Simulation summary

| formula | symmetry | system | measured | theory | remark | result |
|---|---|---|---|---|---|---|
| CsReO₄ | R3 | - | - | PBE0, of the electrons alone, at long wavelengths | - | birefringence 0.008; refractive index 1.511 |
| BaSrSbI | R3m | - | - | r²SCAN | - | density 4.54 g/cm³; energy above competing phases 8 meV/atom; cohesive energy 3.53 eV/atom |
| ordered K₀.₅Na₄.₅InO₄ | Pnma | - | - | HSE06 | - | theoretical band gap 3.3 eV |
| NaCaTiV3Co4Sb6 | Pm | - | - | r²SCAN | - | formation energy -0.4 eV/atom |
| ordered TiSe₀.₇₅S₀.₂₅ | P6̄m2 | - | - | r²SCAN | - | theoretical band gap 0.0 eV |
| CsGaS₂-mC16 | C2/c | - | - | HSE06 | - | complexity factor of the electrons in HSE06 1.1; electron mass in HSE06, in the lightest direction 0.33 mₑ; electron mass in HSE06, in the heaviest direction 0.72 mₑ; least vertical distance from the electrons' band to the next, near its edge, in HSE06 0.32 eV; assured complexity factor of the electrons in HSE06 1; assured density-of-states mass of the electrons in HSE06 0.33 mₑ |
| Mn₃Sb₂S₆ | Cmc2₁ | - | - | r2SCAN+rVV10 | - | lowest optical vibration 9 cm⁻¹ |
| primitive tetragonal YRh₄B₄ | - | spin-orbit: if heavy | superconducting temperature 11.3 K (CeCo4B4 type) | isotropic Eliashberg theory in r2SCAN | - | superconducting temperature by isotropic Eliashberg theory 13.1 K |
| SrPbNdCoTi₂O₉ | P3c1 | - | - | HSE06 | 4f levels left out | theoretical band gap 3.6 eV |
| ScOsGe(101̄1) surface | P6̄2m | - | - | PBEsol | - | surface energy 2.1 J/m2 |
| CuPN₂ | I4̄m2 | - | - | HSE06 | - | theoretical least direct gap 2.99 eV |
| Bi2SeS2 | R3m | - | - | Meep, on r2SCAN with the gap of HSE06 | - | wire-grid extinction ratio at 365 nm 51.5 dB; wire-grid transmittance at 365 nm 53 % |
| Co₆Al₅Ge | Cmmm | - | - | r²SCAN | - | magnetic moment 0.0 μB/atom |
| MgBeTe₂ | I4̄2d | - | - | r2SCAN+rVV10 | - | density 4.37 g/cm³; energy above competing phases 38 meV/atom; cohesive energy 3.38 eV/atom |
| Al₂SiSe | I4̄2d | - | - | r²SCAN | - | lattice thermal conductivity in its best direction at 300 K by the Boltzmann equation in r2SCAN 18.49 W/(m K) |
| TiSn₃Ge₄O₁₆ | P2 | - | - | r²SCAN | - | shear modulus 112 GPa; Young's modulus 289 GPa |
| BaO₃ | Aea2 | - | - | r²SCAN | - | hydrostatic piezoelectric coefficient 7.0 pC/N; least principal strain coefficient in a field along the polar axis -11.4 pC/N; largest piezoelectric shear coefficient 20.1 pC/N; largest coupling of a shear thickness vibration 9.7 % |
| Li₄SnC₄ | P3̄m1 | spin-orbit: if heavy | - | Eliashberg theory (on r2SCAN's linear response, with PBEsol's spin-orbit correction) | - | superconducting temperature by isotropic Eliashberg theory in r2SCAN, with any correction for spin-orbit coupling 0.0 K; superconducting temperature by anisotropic Eliashberg theory in r2SCAN, with any correction for spin-orbit coupling 0.4 K; electron-phonon coupling λ 0.33; logarithmic mean energy of the phonons that couple 26.1 meV; Sommerfeld coefficient γ in r2SCAN, with any correction for spin-orbit coupling 4.12 mJ/(mol K²); product of λ and the phonons' mean square energy in r2SCAN, with any correction for spin-orbit coupling 2538 meV² |
| Y₂Cu₃O₆ | C2/m | - | - | r2SCAN+U | - | magnetic moment 0.0 μB/atom |
| PbHfCl₆ | C2 | - | - | r2SCAN+rVV10 | - | formation energy -1.9 eV/atom |
| VRuIr₆ | Pm3̄m | - | - | r²SCAN | the magnetic order is undecided | largest atomic moment 0.43 μB; magnetisation 0.05 T; size of the spin polarisation at Fermi level 7 %; lead of parallel spins over the best other order 2 meV per magnetic atom |
| RhBe2 | I4/mmm | - | - | r²SCAN | - | volume 10 Å³/atom |
| LuMoO4 | C2/c | temperature: 300 | - | Boltzmann equation in r2SCAN+U | - | mean width of the phonons, as a share of their frequency, in r2SCAN+U at 300 K 2.0 %; share of the lattice thermal conductivity that is tunnelling between modes at 300 K by the Boltzmann equation in r2SCAN+U 5.48 % |
| SnSbSe3 | R3m | - | - | r2SCAN+rVV10 | - | magnetic moment 0.0 μB/atom |